First-principles data

We ran r2SCAN meta-GGA on Zr4Co3Ga16 (space group P4/mmm) and found that its unscreened Drude ħω_p is 3.30 eV, its minimum unscreened plasma energy over polarizations is 2.37 eV, its lowest plasmon excitation energy is 15.38 eV, its absorptance averaged over the solar spectrum in the opaque limit is 43 %, its visible light transmittance of a 10 nm film is 20 % and its width of the hyperbolic frequency range is 0.00 eV.
When Mg4Cu2Zn3 (space group C2/m, No. 12) is calculated with r2SCAN meta-GGA, the unscreened Drude ħω_p is 6.55 eV, the minimum unscreened plasma energy over polarizations is 5.74 eV, the lowest plasmon excitation energy is 12.14 eV, the plasmonic FOM (−Re ε/Im ε) at 633 nm is 0.75, the absorptance averaged over the solar spectrum in the opaque limit is 24 % and the visible light transmittance of a 10 nm film is 17 %.